Calculated properties

Compound	Symmetry	Case	experiment	Method	Computed E$_g$ [eV]
monoclinic Br$_6$Ca$_2$Cd	C2/m, #12	-	-	HSE06+D3(BJ)	4.31
tetragonal Al$_2$Te$_3$	I4$_1$md, #109	-	Al2Te3 (phase not stated): band gap = 2.5 eV	HSE06 hybrid DFT	2.45
tetragonal Al$_3$GaIn$_4$Sb$_8$	I-4m2, #119	-	-	r2SCAN meta-GGA	0.48
tetragonal Ga$_2$GeTe	I-42d, #122	-	-	HSE06 hybrid DFT	1.03
KRb₃BrCl₃F₄	No. 38	-	-	r2SCAN meta-GGA	3.10
LaFeF6	Fm-3m	+1.6% biaxial strain in the (110) plane, other dimensions held	-	CAM-B3LYP	8.51
orthorhombic CuHfSe$_3$Tl	Cmcm, #63	-	-	DFT (PBEsol)	0.34
orthorhombic NbPd$_8$V	Cmmm, #65	-	-	PBEsol+DMFT	0.00
chalcopyrite As$_2$BeSi	-	-	-	evGW0@r2SCAN	1.69
BeZnGeSiAs4	I-4	-	-	HSE06 hybrid DFT	1.37
tetragonal CGe$_2$Sn$_3$	I-4m2, #119	-1% uniaxial strain along [001]	-	HSE06 hybrid DFT	0.00
tetragonal Al$_5$As$_3$P$_2$	I-4m2, #119	at 6 GPa	-	DD-r2SCANH	2.28
orthorhombic AlAs$_2$In$_3$P$_2$	Fmm2, #42	-	-	HSE06 hybrid DFT	1.41
tetragonal NiRu$_2$Y$_3$	P4/mmm, #123	-	-	r2SCAN meta-GGA	0.00
tetragonal NbSnZr	I4/mmm, #139	+1% biaxial strain in the (110) plane	-	DFT (PBEsol)	0.00
orthorhombic AgCu$_3$Ru$_2$	Amm2, #38	at 1.5 GPa	-	HSE06 hybrid DFT	0.00
orthorhombic InLaN$_3$Sc	Imm2, #44	on the lattice of YScInN3	-	HSE06 hybrid DFT	1.68
tetragonal SiTeY$_2$	I4$_1$/amd, #141	on the lattice of Y2SiSe	-	r2SCAN meta-GGA	0.00
rhombohedral Al$_3$RuTa$_2$	R-3m, #166	on the lattice of Hf2RuAl3	-	LAK	0.00
orthorhombic AlAs$_2$In$_3$Sb$_2$	Cmm2, #35	-1% uniaxial strain along [010]	-	BEEF-vdW	0.00
trigonal Ba$_3$P$_2$	P-3m1, #164	-	-	DFT-LDA	0.00
tetragonal BaN$_4$Sn$_2$Sr	I-4, #82	+1% uniaxial strain along [110], other dimensions held	-	r2SCAN meta-GGA	1.63
trigonal CN$_5$Nb$_6$	P-31m, #162	-	-	DFT (PBEsol)	0.00
ZnAl2GeN4	Pm	on the lattice of ZnAl2SnN4	-	r2SCANh	2.31
TiV3CN3	Pm-3m	-	-	rMS-RPBEl	0.00
HfTi2ZrO8	Imm2	-	-	optB88-vdW	2.38
monoclinic Cl$_3$PZn$_3$	Pm, #6	-	-	RS-DDH	3.45
rhombohedral Al$_4$Ga$_3$P$_6$Sb	R3m, #160	-	-	HSE06 hybrid DFT	0.44
tetragonal Al$_2$S$_2$Se	I4$_1$md, #109	-	-	r2SCAN+D4	3.36
MgCd3S4	I-42m	-	-	evGW@r2SCAN	3.16
AuVO3	Cm	-	-	B3PW91	2.58
Bi2InSe4Cl	C2/m	-	-	HSE06 hybrid DFT	1.65